Computed values

formula	symmetry	system	theory	remark	result
a-Ga-Zn-O (cation ratio Ga:Zn = 2:1)	-	O atom (neighbours Ga at 1.79 Å (which has 4 O), Ga at 1.85 Å (3 O), Zn at 1.95 Å (4 O); 2.83 Å from the defect) at an O vacancy holding one H (charge 0; as H on metal; the missing O was bonded to 2 Ga and 1 Zn; nearest metals Ga at 1.8 Å, Ga at 2.1 Å, Zn at 2.4 Å, Ga at 3.6 Å and Ga at 3.6 Å)	LAK on r²SCAN geometries	not checked against measurements; a learned potential made the glass; it may ionize in a larger cell; this form is never the stable one in HSE06	one-third of the trace of the ¹⁷O hyperfine tensor -67.8 MHz; principal ¹⁷O hyperfine coupling constant of smallest magnitude -59.8 MHz; principal ¹⁷O HFCC (middle in magnitude) -60.1 MHz; ¹⁷O hyperfine principal value (largest in magnitude) -83.5 MHz
SiO adsorbed on Al/Ir-terminated IrAl(110)	-	-	detailed balance with unit sticking on rev-vdW-DF2	this method missed its lab check on binding energies; a pose that displaces a surface atom is lower	common logarithm of the desorption rate coefficient k$_{des}$ in s⁻¹ at 200 °C -12.9; common logarithm of the desorption rate coefficient k$_{des}$ in s⁻¹ at 300 °C -7.9; common logarithm of the desorption rate coefficient k$_{des}$ in s⁻¹ at 400 °C -4.4
wurtzite BeO doped with 4.17% Mg on the cation sites	-	stress-free, one quasi-random Be46Mg2O48 cell, single domain	LDA	not checked against measurements	elastic modulus C11 436 GPa; elastic modulus C12 135 GPa; elastic modulus C13 105 GPa; elastic modulus C33 464 GPa; elastic modulus C44 135 GPa
rutile TiO$_{2}$ supercell (8 formula units) containing 2 oxygen vacancies and 2 Ba substituting for Ti	-	lowest arrangement found, stress-free, space group Ima2, the ideal rutile cell's axes a ≤ b	PBEsol	the same calculation in r2SCAN+rVV10 missed its lab check; the rutile cell is probably only metastable; the rutile cell is partly reconstructed; functionals give different space groups; undoped rutile TiO2 comes out much too soft	frequency of the a-polarised soft phonon 195 cm^-1; soft-mode frequency along the b axis 195 cm^-1; wavenumber of the soft transverse optical phonon polarised along c 174 cm^-1; soft-mode dielectric strength normalised to the sum over all polar phonons (E ∥ a) 0.11; fraction of the b-axis ionic permittivity due to the soft mode 0.11; soft-mode fraction of the ionic dielectric tensor component ε$_{ion}$,cc 0.29
a 4-atom Pt cluster on bare tetragonal W2N(001), of the β-Mo2N type	-	lowest form found, unreacted with the surface	r²SCAN+rVV10	this method missed its lab check; rests on an intact structure that is metastable against reacting with the surface; the slab's magnetism may be an artefact; the surface is metastable, as it has a lower form	energy gain per atom on clustering of isolated adatoms (positive if clustering is favorable) -0.16 eV; detachment energy of one atom to an isolated adatom 0.20 eV; formation energy per atom with respect to bulk metal -0.32 eV; average energy per atom needed to remove all atoms of the cluster from the surface to vacuum as free atoms 6.43 eV; energy cost of dividing into two surface-bound clusters with 2 and 2 atoms 2.03 eV
LiTaO$_{3}$	R3c	LiNbO3-type structure, in tension along [10-11], other stresses relaxed	r2SCAN	-	stiffness of the softest long-wavelength acoustic mode at a tensile strain of 10% -0.5 GPa; stiffness of the softest long-wavelength acoustic mode at a tensile strain of 12.5% -1.1 GPa
InGaZnO4	P2/m	Os on Ga's site, Ga and Zn ordered in rows, charge +3, spin 1, about Cs symmetry, nucleus: O with 1 Os at 1.89 Å and 3 In at 2.30 to 2.39 Å, 1.89 Å from the atom with the most spin	r²SCAN on HSE06 geometries	in a test radical the isotropic part was over 25% off the all-electron value	a$_{iso}$(¹⁷O) -11.3 MHz; ¹⁷O anisotropic HFCC A$_{aniso}$ (A∥ = A$_{iso}$ + 2A_aniso) 6.77 MHz
tetragonal HfO$_{2}$:La,Nb (P42/nmc, 6.25% La and 6.25% Nb relative to all cations)	-	stress-free, one quasi-random Hf28La2Nb2O64 cell	r²SCAN+rVV10	not checked against measurements; the tetragonal cell is distorted, and is tetragonal only on average	smallest pseudocubic lattice constant 5.091 Å; intermediate pseudocubic lattice constant 5.108 Å; longest pseudocubic axis 5.196 Å
beryllium-doped TiO$_{2}$ anatase (1 Be in place of titanium and 1 vacant oxygen site in 16 formula units)	-	lowest arrangement found, stress-free, space group P1, the ideal anatase cell's axes a ≤ b	PBEsol on r²SCAN+rVV10 geometries	not checked against measurements	a-axis Born effective charge averaged over the O atoms -3.12 e; mean Born effective charge Z*$_{bb}$ of O -3.02 e; ⟨Z*$_{cc}$⟩ of O -2.71 e
amorphous mixed oxide of indium, gallium and zinc in the atomic proportions 3:2:1	-	O atom (bonded to 1 In and 2 Ga; 3.66 Å from the defect) at an O vacancy (charge 0; the missing O was bonded to 2 In and 1 Ga; nearest metals In at 1.8 Å, In at 2.3 Å, Ga at 2.6 Å, Ga at 3.0 Å and Ga at 3.3 Å)	HSE06 on r²SCAN geometries	such values missed their lab check; a learned potential made the glass; it may ionize in a larger cell	¹⁷O quadrupole coupling C_Q (eQV_zz/h) 5.08 MHz
(100) 180° domain wall in orthorhombic Pca21 Zr$_{0.75}$Hf$_{0.25}$O$_{2}$	-	with the tetragonal pattern kept and the polar layers shifted by half a cell, cations ordered with one Hf in each 12-atom cell	r2SCAN	not checked against measurements	cross-wall polarization change (O staying in its cation tetrahedron) 103.6 μC/cm²
gas-phase reaction Si(NMe2)3(OH) → Si(NMe2)2(OH) + NMe2	-	-	a collision-limit estimate on PBE0-D3(BJ)	not checked against measurements	upper bound on log10(k∞/s⁻¹) at 200 °C -23.0; upper bound on log10(k∞/s⁻¹) at 300 °C -15.4; upper bound on log10(k∞/s⁻¹) at 400 °C -10.1
LuSi	Cmcm	-	r2SCAN	not checked against measurements	fraction of the Fermi surface area on open sheets 100 %
the Rh2Si-terminated MnP-type RhSi(101) / 7 atomic planes of N-terminated rock-salt TiN(111) / Rh2Si-terminated MnP-type RhSi(101) junction	-	listed from the bottom up, matched at 4:14:4 surface cells, strained by up to 3.8%, each crystal's close-packed rows turned from the last one's by 8° then 8°, the two leads aligned	RPBE	the same calculation in r2SCAN missed its lab check; an idealized interface; a lower structure may exist	work of adhesion between TiN and upper RhSi 1.27 J/m^2
intermediate in the gas-phase exchange of ligands between ZnCl$_{2}$ and BH$_{3}$ to give ZnHCl and BH$_{2}$Cl	-	singlet, with both the old and the new bonds	PW6B95-D3(BJ)//ωB97X-D3(BJ)	not checked against measurements	relative enthalpy at 298 K (vs. separated reactants) -66.0 kJ mol⁻¹
SiO$_{2}$ glass with six Si atoms per OH group (represented by Si$_{36}$O$_{75}$H$_{6}$)	-	one H2 molecule, at one cell's lowest site, centred 2.58 Å from the nearest atom of the undisturbed glass, closest contact H to H 2.48 Å	PBE0-D3(BJ) on r²SCAN+rVV10 geometries	not checked against measurements; the glass is a bond-switching model	solution energy E$_{sol}$ (gas-phase reference, negative = bound) -0.14 eV